Simulation summary

Within HSE06, Nd1 Rb2 S4 Y1 (P2/m) (remark: 4f levels left out) is found to have a computed band gap of 3.2 eV.

Ag3 S2 Se2 V1 (Cmm2) was studied in r²SCAN+rVV10, where its computed band gap equals 0.8 eV.

Ba10 F2 Mg1 Mn6 O24 (P1) was studied in HSE06, where its computed band gap equals 2.7 eV.

Sr2LuWO6 (C2/m) was studied in HSE06, where its computed band gap equals 1.2 eV.

C10H18F6N4Si (P2_1/c) was studied in HSE06, where its computed band gap equals 5.8 eV.

Ba1 Cr1 Cu1 Se3 (Cmcm) was studied in HSE06, where its computed band gap equals 0.2 eV.

Within HSE06, Cu1 Ho2 O5 Sr1 (Pnma) (remark: 4f levels left out) is found to have a computed band gap of 3.9 eV.

Within HSE06, Sc2 Se3 (Fddd) is found to have a computed band gap of 1.5 eV. When it is measured, the band gap is 2.13 eV.

Within r²SCAN, F1 Mo1 O4 Sc1 (C2/m) is found to have a computed band gap of 4.2 eV.

Au1 P2 Sr2 (C2/m) was studied in HSE06, where its computed band gap equals 0.0 eV.

Within HSE06, Cs1 Cu1 Gd2 S3 Te1 (Cmcm) is found to have a computed band gap of 2.1 eV.

Within r²SCAN+rVV10, CsZnCl3 (C2/m) is found to have a computed band gap of 5.2 eV.

Eu1 Ge1 O6 Te1 (P312) was studied in HSE06, where its computed band gap equals 0.4 eV.

Within r²SCAN+rVV10, Bi4 Ga3 In9 S24 (Pm) is found to have a computed band gap of 2.2 eV.

Cu1 F6 Rb2 Zn1 (I4/mmm) was studied in r²SCAN, where its computed band gap equals 1.5 eV.

Br3 Cd2 Cl4 Rb3 (Immm) was studied in HSE06, where its computed band gap equals 3.1 eV.